Simulation summary

Calculations on Br substituting for Se (next to 1 Nb and 2 Se) in a sheet of NbSe5 (1 in 30) with r2SCAN-L yield a work function of 4.25 eV.

With HSE12+SOC, we obtain for the (110) Ge4 Ir1 Rh1 surface in I41/amd, #141 (t_film = 8.3 Å) a work function of 4.70 eV.

With DFT-PBEsol, we obtain for a (10-10) slab of Ge1 Hf6 Sn2 (slab thickness of about 13 Å, indexed in the ordered cell, Sn atoms nearest the surface replaced with Pb) a work function of 4.03 eV.

Calculations on the (100) surface of Ca2Ni2Zn in Immm (8.2 Å film) with rev-vdW-DF2 yield a work function of 3.26 eV.

With DFT-r2SCAN, we obtain for the (010) Au3 Ga1 Sn1 surface in P21/m, #11 (t_film = 8.4 Å) a work function of 4.66 eV.

With DFT-HSE06, we obtain for the (11-20) ordered W0.25Mo0.75Ru surface in P-6m2, #187 (t_film = 5.5 Å) a work function of 4.43 eV.

Calculations on the (110) surface of ScZrRuIn in P4mm (6.8 Å film) with DFT-PBEsol yield a work function of 4.11 eV.

Calculations on a Bi-for-Te substitution (Bi_Te) (next to 2 V and 1 Zr) in a sheet of Te6 V2 Zr1 (sublattice concentration 1/18) with v2-sregTM (remark: doubtful) yield a work function of 5.00 eV.

Calculations on the (100) surface of ScGe2 in Cmcm (5.8 Å film) with DFT-HSE06 yield a work function of 4.02 eV.

Calculations on a N-for-O substitution (N_O) in a sheet of Cl4 O1 Os1 Tl1 (sublattice concentration 1/4) with HSE12s+SOC yield a work function of 7.11 eV.

With HSEsol, we obtain for the (100) Nb2 Ta1 W8 surface in C2/m, #12 (t_film = 7.8 Å) a work function of 3.95 eV.

Calculations on the (10-10) Al1 Ir1 La1 surface in P-62m, #189 (t_film = 18.3 Å) with DFT-r2SCAN yield a work function of 2.43 eV.